{"compound": "TaNiAl2", "space_group": "I4/mmm", "method": "DFT-PBEsol", "volume per atom [Å³/atom]": 14.5}